DFT results

* BiPO4 [Pnma]: DFT (r2SCAN) ρ_calc 6.45 g/cm³, formation energy with respect to competing phases 27 meV per atom, cohesive energy 4.90 eV atom⁻¹; vs observed: BiPO4 (P21/m): density 6.323 g/cm³
* PtIn2GeS5 [P32]: r²SCAN+rVV10 ρ_calc 5.78 g/cm³, formation energy with respect to competing phases 53 meV per atom, cohesive energy 4.06 eV atom⁻¹
* Ti5Co2NiC5 [Pmma]: DFT-PBEsol calculated VBM–CBM gap 0.00 eV
* CoGaGeO5 [Cc]: r²SCAN+U ρ_calc 6.25 g/cm³, formation energy with respect to competing phases 49 meV per atom
* B2 Mn4 Ni1 Si1 [I4/mcm]: DFT (r2SCAN) formation energy from the elements -0.35 eV atom⁻¹
* Cu1 Se6 V3 [P-1]: DFT (r2SCAN) magnetic moment 0.41 μB/atom
* B2 Ni2 Tc1(1 1 2) surface [C2/m], spin polarization neglected: DFT (r2SCAN) vacuum work function 5.23 eV
* O4 Sn1 Sr3 [P4/mmm]: DFT (r2SCAN) volume per atom 17.0 Å³/atom
* Be1 Cs2 Mo1 O4 [F-43m]: DFT (r2SCAN) largest atom-resolved magnetic moment 0.91 Bohr magnetons, magnetization 0.00 T, energy advantage of parallel spin alignment over the best alternative arrangement -7 meV per magnetic atom
* BiHg3SeS3Br [Pm]: r²SCAN+rVV10 ρ_calc 7.12 g/cm³, formation energy with respect to competing phases 65 meV per atom, cohesive energy 2.34 eV atom⁻¹
* Zr5Al3C2 [C2/c], no spin: DFT (r2SCAN) formation energy from the elements -0.68 eV atom⁻¹
* MgZnS2 [I-42d]: r²SCANh formation energy from the elements -1.34 eV atom⁻¹
* O6 Sc2 Si1 Sr1 [P4/nmm]: DFT (r2SCAN) magnetic moment 0.00 μB/atom
* Hf1 Mo1 O5 [P21/c]: r²SCAN+rVV10 ρ_calc 6.21 g/cm³, formation energy with respect to competing phases 22 meV per atom, cohesive energy 6.68 eV atom⁻¹
* BaTaO2N (barium tantalum oxynitride) [Pmc21]: r²SCAN+rVV10 calculated VBM–CBM gap 1.67 eV; vs observed: BaTaO2N (Pm-3m): optical gap 1.9 eV (powder, optical absorption edge)
* Sc2WTe5 [P-1]: r²SCAN+rVV10 volume per atom 29.1 Å³/atom